Computed values

## monoclinic Ca₃Cu₃(AsO₄)₄ in P2₁/c
r2SCAN and HSE06 results
maximum polar-mode LO frequency ωLO: 936 1/cm

## MgCdO2 in I-42d
r2SCAN results
largest linear electro-optic coefficient: 2.75 pm/V
largest product of the cubed refractive index and the Pockels coefficient: 21.0 pm/V
largest electro-optic n³r normalised to the permittivity along the field: 2.74 pm/V